Computed values

Crystal & Theory & Remark & Result \\
\hline
ZnS (001) contacted by NiSi & r²SCAN with HSE06 band edges & this method failed a lab check: a barrier's change between two contacts on one III–V crystal; this method failed a lab check: a barrier's change between two nitrides or other such compounds on Si or Ge & Schottky barrier Φ$_{n}$ 1.46 eV; Schottky barrier Φ$_{p}$ 1.89 eV \\
cubic AlP (110)/monoclinic Cu$_{2}$GeS$_{3}$ (010) junction & r²SCAN+rVV10 with HSE06 band edges & - & valence band offset E$_{v}$(AlP) − E$_{v}$(Cu$_{2}$GeS$_{3}$) -0.756 eV; conduction band offset E$_{c}$(AlP) − E$_{c}$(Cu$_{2}$GeS$_{3}$) 0.279 eV \\